First-principles data

According to r2SCAN meta-GGA, BaIn6 (I4/mmm) (slab: large) (remark: +0.73 eV and +0.83 eV on other faces) has an adsorption energy of H less that of O by r2SCAN of -0.02 eV.